Computed values

| Crystal | Case | Theory | Remark | Energy difference between the polarities (polarized up minus down) [J/m²] |
|---|---|---|---|---|
| shorted MIM structure with ruthenium-terminated RuAl(001) plates and a (001)-oriented P4mm PbTiO₃ insulator | 16 cation planes thick, ending in TiO₂ below and PbO above, CsCl-type RuAl strained to fit the film, abrupt single-domain model | PBEsol on r2SCAN+rVV10 geometries | not checked against measurements; the electrode is strained by up to 8.0%; an energy is sensitive to spin | 0.46 |